Crystal	Case	Functional	Remark	Result
otherwise H-terminated Si(001)-2×1	band of the umbrella of SiH3 bonded to Si (one mode per cell) at the reacting site after the step SiH3Cl(g) → SiH3* + Cl* (at the two atoms of one dimer (bare Si and bare Si)), supercell cross-section 2.4 nm²	PBEsol	the product may have lower forms	ν̃_harm 801 cm⁻¹
rutile germanium(IV) oxide	As_Ge–As_Ge complex, charge +1, spin 1/2, about C2v symmetry, nucleus: O with 3 Ge at 1.87 to 1.90 Å, 4.34 Å from the atom with the most spin, mean of 2 alike	r2SCAN on HSE06 geometries	this charge is never the stable one	oxygen-17 quadrupole coupling constant (QCC) 7.87 MHz; spin density integrated over the atom's Voronoi cell 0.009 electrons
antipolar orthorhombic (Pbca) ZrO2 with uncompensated vacancies on 3.12% of the O sites	clamped to the polar phase's (111) plane at 0% biaxial strain, in its own lowest orientation, Zr32O62 cell	HSE06 on r2SCAN+rVV10 geometries	not checked against measurements	calculated E_g (counting any defect levels) 1.93 eV
third intermediate in the aqueous cleavage of the Si-N bond of Si(NH2)2F-N(SiH3)2 (a cluster model of silicon nitride) by H3PO4 with H3O⁺	3 further explicit waters, etchant at 1 mol/L, its parts already together, associative path; at this point: adduct	B3LYP-D4/C-PCM	-	d(Si–N) for the bond to the leaving group 1.795 Å
gas-phase protolysis Rh(EtCp)(cod) + N2H4 → Rh(NH2NH)(cod) + EtCpH	EtCpH: 1-ethylcyclopentadiene, cod: 1,5-cyclooctadiene	ωB97M-V//ωB97X-D3(BJ)	this method missed its lab check on transition metals' reaction enthalpies	H(products) − H(reactants) at 298 K 135.6 kJ/mol; Δ_rG(100 °C, 1 bar) 124.9 kJ/mol; Δ_rG(200 °C, 1 bar) 121.7 kJ/mol; Δ_rG(300 °C, 1 bar) 118.5 kJ/mol; Δ_rG(400 °C, 1 bar) 115.2 kJ/mol
gaseous Ru(CO)4(PMe3)	name: tetracarbonyl(trimethylphosphine)ruthenium	G0W0@ωB97X-D3(BJ)//ωB97X-D3(BJ)	not checked against measurements	E_B of occupied level 13 (numbered from the HOMO, degenerate levels grouped) 18.2 eV; E_B of occupied level 14 (numbered from the HOMO, degenerate levels grouped) 18.3 eV; E_B of occupied level 15 (numbered from the HOMO, degenerate levels grouped) 18.6 eV; E_B of occupied level 16 (numbered from the HOMO, degenerate levels grouped) 18.9 eV; E_B of occupied level 17 (numbered from the HOMO, degenerate levels grouped) 23.2 eV; E_B of occupied level 18 (numbered from the HOMO, degenerate levels grouped) 25.1 eV
hydroxylated monoclinic HfO2(-111) surface (2.3 terminal OH/nm², 2.3 bridging OH/nm²)	Br atom (in Br3Si; bonded to Si) of reacted SiBr4 (split into Br3Si (on Hf and O) and Br (on Hf)), coverage 0.76 × 10¹⁴ cm⁻²	r2SCAN ΔSCF on r2SCAN+rVV10 geometries	not checked against measurements; other products may be lower	Br 3d5/2 binding energy shift relative to Br bonded to Si in gas-phase SiBr4 -2.66 eV; Br 3d5/2 BE shift, initial-state part (reference: Br bonded to Si in gas-phase SiBr4) -1.58 eV; final-state contribution to the Br 3d5/2 core-level shift relative to Br bonded to Si in gas-phase SiBr4 -1.08 eV
gaseous HfCl3(NCO)	name: trichloro(isocyanato)hafnium	G0W0@ωB97X-D3(BJ)//ωB97X-D3(BJ)	not checked against measurements	E_B of occupied level 1 (numbered from the HOMO, degenerate levels grouped) 11.7 eV; E_B of occupied level 2 (numbered from the HOMO, degenerate levels grouped) 12.1 eV; E_B of occupied level 3 (numbered from the HOMO, degenerate levels grouped) 12.6 eV; E_B of occupied level 4 (numbered from the HOMO, degenerate levels grouped) 12.8 eV; E_B of occupied level 5 (numbered from the HOMO, degenerate levels grouped) 13.1 eV; E_B of occupied level 6 (numbered from the HOMO, degenerate levels grouped) 13.5 eV